Computed values

| formula | case | functional | remark | result |
|---|---|---|---|---|
| Si–Si bond cleavage in the silicon cluster model Si(SiH3)(OH)2-SiH3 by aqueous HO2⁻ with the O–O bond left intact | 3 further explicit waters, etchant at 1 mol/L, an alternative to the lowest path found, associative path | ωB97M-V/SMD//B3LYP-D4 | this method missed its lab check | Gibbs energy barrier at 25 °C (largest rise from the reactants or any minimum reached first) 26.9 kJ/mol |
| SiO2-covered Si(001) (model #3) | Si atom (bonded to 4 O at 1.59 to 1.61 Å; 6.1 Å into the amorphous SiO2 from the interface) in a stack | PBEsol ΔSCF on HSE06 geometries | atoms' shifts narrowly missed their lab check; one small model of the interface; the frozen core made Si's shifts 12% too large in test molecules; includes this model's interface dipole | core-level Si 2p binding-energy shift (relative to the mean line inside the Si) 3.78 eV; initial-state part of the Si 2p shift (relative to the mean line inside the Si) 1.35 eV; final-state (screening) part of the Si 2p shift (relative to the mean line inside the Si) 2.43 eV |